Calculated properties

formula; space group; system; theory; result
Li2TiNb3N6; Pmm2; -; r²SCAN; volume 10 Å³/atom
AgBiGe3Te5; R3m; -; HSE; calculated minimum direct band gap 1.10 eV
LaLuSc2O6; P21/m; -; r²SCAN; total magnetic moment per atom 0.0 Bohr magnetons per atom
Bi2ZrS5; C2/m; -; r²SCAN+rVV10; total magnetic moment per atom 0.0 Bohr magnetons per atom
RaPd3Ga2; P6/mmm; -; r²SCAN; "calculated density 9.59 g/cm3; cohesive energy per atom 3.95 eV atom⁻¹; DOS at the Fermi level 0.241 per eV per atom"
ordered K0.5Na0.5OCN; R3m; -; r²SCAN; "calculated density 1.83 g/cm3; cohesive energy per atom 5.09 eV atom⁻¹"
YbHg3; P63/mmc; -; GGA-PBEsol; resistivity of a square wire of width 8 nm at 300 K 30.7 uOhm cm
ThCr2B6; Immm; -; r²SCAN; formation energy per atom -0.6 eV atom⁻¹
Na3SrAu; Pmmn; -; r²SCAN+rVV10; formation energy per atom -0.3 eV atom⁻¹
LuNiBN; P4/nmm; -; r²SCAN; volume 11 Å³/atom
ScCuAs2; P4/nmm; -; r²SCAN+rVV10; "solar absorptance of a flat surface 42 %; LSPR quality factor −ε′/ε″ (λ = 1550 nm) 0.86; reflectance at 1550 nm 71 %; difference in reflectivity between polarization directions at a wavelength of 1550 nm 40 points"
Ba3SnO; Imma; -; HSE; calculated band gap Eg 0.0 eV
Cr2N; P-31m; -; time-dependent LDA; energy loss at the strongest EEL peak by time-dependent density functional theory 25.1 eV
Cs2LiScI6; P-3m1; -; r²SCAN+rVV10; volume 40 Å³/atom
CsBaSb; P63/mmc; element: Ba; r²SCAN+rVV10, harmonic; RMS displacement of Ba along one axis at 298 K (r2SCAN+rVV10) 0.134 angstrom
Sr3Tl2Br2; I4/mmm; -; r²SCAN+rVV10, from the Fermi surface; average plasma frequency ωp 3.90 eV